Within GGA-PBEsol, a (100)-oriented surface of YMnVSi$_2$ (yttrium manganese vanadium silicide) [I$\bar{4}$m2] (5.7 Å film) (remark: doubtful) is found to have a vacuum work function of 4.08 eV.

The (010) surface of NbW3Mo [Fmm2] (4.5 Å film) was studied in rev-vdW-DF2, where its vacuum work function equals 4.88 eV.

Within DFT-LDA, a (10$\bar{1}$0)-oriented surface of Mg-Ti-Rh compound Mg$_3$TiRh$_4$ [R$\bar{3}$m] (3.8 Å film) is found to have a vacuum work function of 3.79 eV.

A (110)-oriented surface of Ta-W-Ru compound Ta$_4$WRu [P4/mmm] (9.0 Å film) was studied in optB88-vdW, where its vacuum work function equals 4.29 eV.

Within GGA-PBEsol, the (0001) surface of Au6AgSn8 [R-3] (12.5 Å film) is found to have a vacuum work function of 4.20 eV.

The (100) surface of CeCu2Si2 [I4/mmm] (4.0 Å film) was studied in r²SCAN+D3(BJ)+SOC, where its vacuum work function equals 3.82 eV.

Within v2-sregTM, a (010)-oriented surface of Mg-Ir-Al compound Mg$_2$Ir$_2$Al [Immm] (5.6 Å film) is found to have a vacuum work function of 3.89 eV.

A (11$\bar{2}$0)-oriented surface of La-Pt-Ga compound LaPt$_2$Ga [P6$_3$/mmc] (10.9 Å film) was studied in BEEF-vdW, where its vacuum work function equals 3.86 eV.

A (001)-oriented surface of Nb$_2$B$_3$ (niobium boride) [Cmcm] (7.8 Å film) was studied in optPBE-vdW, where its vacuum work function equals 4.35 eV.

A (110)-oriented surface of Sc-Ag-Zn compound ScAgZn$_2$ [Fm$\bar{3}$m] (4.5 Å film) was studied in r²SCAN+SOC, where its vacuum work function equals 4.08 eV.

Within HSE, a (110)-oriented surface of La-Sc-Ag compound La$_2$ScAg [P4mm] (5.0 Å film) is found to have a vacuum work function of 2.91 eV.

A (110)-oriented surface of Fe-Ga-Al compound Fe$_4$GaAl$_5$ [P4/mmm] (6.2 Å film) was studied in HSE12 (remark: doubtful), where its vacuum work function equals 4.24 eV.